{"compound": "Na4MgSi2Te6", "space_group": "C2", "method": "r2SCAN+rVV10", "energy separation between the two highest valence bands [eV]": 0.01}
{"compound": "Ni3Zn2B", "space_group": "C2/m", "method": "DFT-r2SCAN", "Bader partial charge averaged over Ni sites [e]": -0.11, "Bader partial charge averaged over Zn sites [e]": 0.25, "Bader partial charge averaged over B sites [e]": -0.18}